Simulation summary

amorphous SiO2 with 4.1 OH/nm², dimethylbis(methylcyclopentadienyl)hafnium adsorbed on a full inhibitor layer of bis(dimethylamino)dimethylsilane (bound by SiMe2(NMe2)2 + H* → SiC4H12N* + C2H7N; 2.1 per nm²), less one molecule per cell,, 1.45 nm² cell, gas at 10 Pa by transition-state theory on ωB97M-V//r2SCAN+rVV10 (remark: not checked against measurements; one patch of a glass that a learned potential made; the reference layer relaxed to a lower form; the slab has a lower form; with estimated vibrations) => log10(equilibrium coverage) of the molecularly adsorbed species at 250 °C, as a fraction of sites and with reactions neglected -5.3